- orthorhombic Nb4Ru (Fmmm): r2SCAN meta-GGA V/N 17.1 Å3/atom
- trigonal Co2Al2Si (P-3m1), +1% uniaxial strain along [0001]: vdW-DF3-opt2 V/N 12.8 Å3/atom